- Ga4SiO8 in C2/m, Ga(i) center, under the most favorable growth conditions for the defect: r²SCAN with HSE06 band edges (remark: further charges may be stable) formation energy with Fermi level at valence band top (charge +3) -6.19 eV, formation energy with Fermi level at valence band top (charge +2) -3.27 eV, formation energy with Fermi level at valence band top (charge +1) -0.55 eV